Calculated properties

HSE06 on r2SCAN geometries predicts that an In atom (bonded to 5 O at 2.04 to 2.27 Å) in amorphous InGaZnO4 (cooled at 270 K/ps) (defect-free, quenched sample 8) (remark: such values missed their lab check, which had only other elements; a learned potential made the glass) has an indium-115 quadrupolar coupling C_Q of -292 MHz.